DFT results

formula; system; functional; remark; result
the gas-phase reaction Al(N(CH3)2)(C2H5)2 → Al(C2H5)2 + N(CH3)2; -; optB88-vdW//PBE0-D3(BJ); not checked against measurements; reaction enthalpy at 298 K 371.9 kJ/mol
the gas-phase protolysis Al(CH3)2Cl + HCOOH → Al(HCOO)(CH3)2 + HCl; -; r2SCAN-D4//ωB97X-D3(BJ); -; reaction enthalpy at 298 K -40.6 kJ/mol
the gas-phase reaction TaO(OiPr)3 → Ta(O)H(OiPr)2 + Me2CO; -; r2SCAN-D4//PBE0-D3(BJ); not checked against measurements; reaction enthalpy at 298 K 204.0 kJ/mol
gas-phase reaction AlH3 + NH3 → AlH2(NH2) + H2; -; CCSD(T)//PBE0-D3(BJ); not checked against measurements; reaction enthalpy at 298 K -91.6 kJ/mol
gas-phase addition of NH3 to WOF4 to form W(NH2)(OH)F4; -; PW6B95-D3(BJ)//ωB97X-D3(BJ); not checked against measurements; reaction enthalpy at 298 K 4.5 kJ/mol
gas-phase reaction cyclo[C(CH2CH3)(SiCl3)CHCHCHCH] → cyclo[C(CHCH3)CHCHCHCH] + SiHCl3; -; r2SCAN-D4//PBE0-D3(BJ); not checked against measurements; reaction enthalpy at 298 K 111.9 kJ/mol
the gas-phase ligand exchange MoOCl3 + AlI3 → MoOCl2I + AlClI2; -; r2SCAN-D4//ωB97X-D3(BJ); not checked against measurements; reaction enthalpy at 298 K -20.5 kJ/mol
gas-phase reaction HCl + Si(OCH3)(OSiH3)3 → Si(OH)(OSiH3)3 + CH3Cl; "second reactant: a molecular model of a methoxy group; surface modeled: silica"; ωB97M-V//ωB97X-D3(BJ); not checked against measurements; "reaction enthalpy at 298 K -21.9 kJ/mol; Gibbs energy of reaction at 100 °C and 1 bar -27.5 kJ/mol; Gibbs energy of reaction at 200 °C and 1 bar -29.6 kJ/mol; Gibbs energy of reaction at 300 °C and 1 bar -31.7 kJ/mol; Gibbs energy of reaction at 400 °C and 1 bar -33.9 kJ/mol"
gas-phase reaction Si(NMe2)3(NEtMe) → Si(NHMe)(NMe2)3 + C2H4; -; CCSD(T)//PBE0-D3(BJ); not checked against measurements; reaction enthalpy at 298 K 78.5 kJ/mol
gas-phase reaction Zn(C2H5)F → ZnF + C2H5; -; ωB97M-V//PBE0-D3(BJ); not checked against measurements; reaction enthalpy at 298 K 294.1 kJ/mol
gas-phase reaction SnH3(OtBu) → SnH3(OH) + Me2C=CH2; -; PBE0-D3(BJ); not checked against measurements; "reaction enthalpy at 298 K 63.4 kJ/mol; reaction entropy at 298 K and 1 bar 177 J/(mol K)"
MoOCl4 + SiH3N(CH3)2 → MoO(N(CH3)2)Cl3 + SiH3Cl (ligand exchange, gas phase); -; PBE0-D3(BJ)//ωB97X-D3(BJ); not checked against measurements; reaction enthalpy at 298 K -83.9 kJ/mol